crystal, symmetry, theory, remark, mixing energy relative to ZnAl2Se4 and ZnAl2S4 in the P-42m structure [meV per atom]
ZnAl2SeS3, "Cm, #8", hybrid DFT (HSE06), doubtful: it includes the strain energy of another functional's geometry, 4.664